DFT results

Crystal  Space group  Method  Remark  Result
Sr2MgZn3  Imm2  r2SCAN  -  average volume per atom 27.4 Å³/atom
scheelite samarium vanadate  -  HSE06  4f levels left out  calculated electronic band gap 4.50 eV
C$_{13}$H$_{13}$ClN$_2$OS  #2  r²SCAN+rVV10  -  effective mass of electrons at an angle of 10° to the crystallographic b axis 4.3 mₑ; effective electron mass at 4° to the [1−11] direction 17 mₑ
CsCr(CO$_3$)$_2$  #148  r²SCAN+U  -  enthalpy of formation -1.91 eV per atom